First-principles data

SrPb2SnTe3S [Pm] was studied in PBEsol (remark: doubtful), where its average electron effective mass equals 0.20 m_0.